{"compound": "Sr2FeReO6", "space_group": "I4/m", "system": "(100) surface, ending in half a plane of O over half a plane of O and Sr2FeReO2", "method": "r2SCAN meta-GGA", "moment within spheres of topmost atoms (Fe) [μB]": 3.33, "moment within spheres of topmost atoms (Re) [μB]": 0.33}
{"compound": "Y2O2(O2)", "space_group": "C2/m", "system": "Y vacancy", "method": "HSE06 hybrid DFT", "transition level above valence band (-2/-3) [eV]": 1.89, "transition level below conduction band (-2/-3) [eV]": 3.85}